According to r2SCAN meta-GGA, NbP₂ (space group C2/m, monoclinic) (-0.5% biaxial strain in the (001) plane) (remark: without LO-TO splitting) has a highest phonon wavenumber at q = 0 (without LO–TO splitting) of 443 cm-1.
At the HSE06 hybrid DFT level, MoPt2-type VPt2 (space group Immm) shows a calculated band gap E_g of 0.00 eV.
At the HSE06 hybrid DFT level, CoNi2Ga (space group P4/mmm) (-2% uniaxial strain along [001]) shows a net magnetization of 0.73 μB/atom.
At the r2SCAN meta-GGA level, Ba2ScAsS6 (space group Fm-3m) shows a ρ_calc of 4.109 g/cm³, a mean NN distance of 2.622 Å, an a of 9.826 Å and an average bond length from S to its 2 closest atoms of 2.456 Å.
At the DFT (PBEsol) level, CdPtAgAu5 (space group Immm) shows an average volume per atom of 16.9 A^3/atom.
According to MACE-MPA-0 (machine-learned potential), SrCuN (space group P4₂/mmc, tetragonal) has a C44 of 27.54 GPa, a Poisson's ratio from the Hill-averaged bulk and shear moduli of 0.297, a v_L (polycrystal) of 4.925 km/s, a S-wave velocity of the polycrystalline material of 2.648 km/s and a Debye temperature from elastic constants of 338.7 K.
According to MACE-MPA-0 (machine-learned potential), ScAlTa2O8 (space group Cmmm) has a softest optical mode frequency at q = 0 (negative if unstable) of 37.46 cm-1.
According to BEEF-vdW, Ta₅Rh (space group P4/mmm, tetragonal) has a density of states N(E) averaged over approximately E_F ± 0.2 eV of 0.838 states/eV per atom.
At the optB88-vdW level, BaCd₂F₆ (space group Immm, orthorhombic) shows an electron effective mass m* of 0.45 m₀.
According to M06-SX, C₉Si (space group R3m, rhombohedral) has a calculated band gap E_g of 2.07 eV.
According to r2SCAN meta-GGA, IrAl₃ (space group P3̄m1, trigonal) has an average volume per atom of 15.1 A^3/atom.
According to r2SCAN+SOC, YPd₄CuGa₂ (space group P4/mmm, tetragonal) has an average volume per atom of 15.7 A^3/atom.
According to AM05, Ta₃B₂ (space group P4/mbm, tetragonal) has a formation energy of -0.73 eV/atom.
According to DFT (PBEsol), BiSbS₂O₂ (space group Cmcm, orthorhombic) has a formation energy of -0.82 eV/atom.
At the HSE06 hybrid DFT level, Na₄InI₅ (space group Immm, orthorhombic) shows a softest optical mode frequency at q = 0 (negative if unstable) of 27.34 cm-1.
According to DFT (PBEsol), MgTaRh₂ (space group P4/mmm, tetragonal) has a C13 of 119.1 GPa, a C33 of 170.4 GPa, a C44 of 79.44 GPa, a Poisson's ratio from the Hill-averaged bulk and shear moduli of 0.319, a v_L (polycrystal) of 4.362 km/s and a S-wave velocity of the polycrystalline material of 2.249 km/s.